Within GGA-PBE, CsLiCrO4 (F-43m) (remark: without LO-TO splitting) is found to have an ω$_{max}$(Γ) of 914 cm⁻¹. ZnGeO$_{3}$ (R3c) (constrained to the ZnSnO$_{3}$ lattice) was studied in GGA-PBEsol (remark: doubtful: the gap is so narrow that the bands may be crossed or inverted), where its calculated bandgap energy equals 0.06 eV. AuCu$_{5}$Sn$_{6}$ (P$\bar{3}$m1) (-1.5% [0001] uniaxial strain) was studied in optB86b-vdW, where its electronic density of states near the Fermi level (within about 0.4 eV) equals 0.330 states/eV per atom. α-Ga$_{2}$O$_{3}$ (-1% (0001) biaxial strain) was studied in GFN1-xTB (tight binding), where its strain energy per atom equals 1.947 meV per atom and its average in-plane normal stress (+ tensile, − compressive) equals -3.053 GPa. Within GGA-PBE, β-quartz SiO$_{2}$ is found to have a calculated bandgap energy of 5.55 eV. As measured, SiO2 (quartz, P3121) has a band gap of 9.0 eV (approximate). Within PBE+D3, ordered Ge$_{0.5}$Si$_{0.5}$O$_{2}$ (C2) (-1.5% [001] uniaxial strain) is found to have a volume of 14.9 Å^3/atom. TaWC2 (R-3m) (-4.5% biaxial strain in the (10-10) plane, other dimensions held) was studied in PET-MAD-S 1.6 (machine-learned potential), where its strain energy per atom equals 107.9 meV per atom and its average in-plane normal stress (+ tensile, − compressive) equals -41.24 GPa. Within GGA-PBEsol, TaNbP2 (P-6) (remark: doubtful: it includes the strain energy of another functional's geometry) is found to have a formation enthalpy of -0.45 eV/atom. ordered W$_{0.5}$Mo$_{0.5}$O$_{3}$ (Cmm2) (+1% [100] uniaxial strain) was studied in GGA-PBE, where its strain energy per atom equals 0.532 meV per atom and its uniaxial tensile stress (negative in compression) equals 1.245 GPa. Ga$_{2}$S$_{2}$Se (P$\bar{3}$m1) (at a pressure of 1 GPa) was studied in rVV10, where its calculated bandgap energy equals 0.00 eV. Within PET-OMat-S (machine-learned potential), TlGa$_{2}$Sb$_{3}$ (I$\bar{4}$m2) is found to have a shear modulus (VRH average) of 19.79 GPa, a modulus of elasticity (Hill average) of 50.53 GPa, an elastic stiffness constant C$_{11}$ of 66.89 GPa, an elastic stiffness constant C$_{12}$ of 17.04 GPa, an elastic stiffness constant C$_{13}$ of 29.57 GPa and an elastic stiffness constant C$_{33}$ of 53.43 GPa. NbW$_{2}$C$_{2}$N (P3m1) (+2% (0001) biaxial strain) was studied in LDA, where its cell length a equals 2.960 Å, its unit-cell edge length c equals 8.437 Å, its ρ equals 12.93 g/cm^3, its mean NN distance equals 2.193 Å, its distance from nitrogen to the closest atom in its first coordination shell equals 2.183 Å and its longest center-to-vertex distance in the N coordination polyhedron equals 2.260 Å. CdSiAs$_{2}$ (P3m1) (at a pressure of 3 GPa) was studied in r²SCAN, where its electronic density of states near the Fermi level (within about 0.2 eV) equals 0.318 states/eV per atom and its mean Fermi speed equals 4.211 10⁵ m/s. Ga4P2AsSb (Amm2) was studied in GFN1-xTB (tight binding), where its lowest optical phonon frequency at Γ (imaginary shown as negative) equals 35.33 cm⁻¹. Within GGA-PBEsol, PtPdNi$_{2}$ (C2/m) is found to have a volume of 12.9 Å^3/atom. Within GGA-PBE, Cs$_{2}$LiInF$_{6}$ (Fm$\bar{3}$m) is found to have a ρ of 4.781 g/cm^3, a mean NN distance of 2.349 Å, a cell length a of 8.866 Å and a mean distance between the lithium site and the 6 closest atoms of 2.301 Å.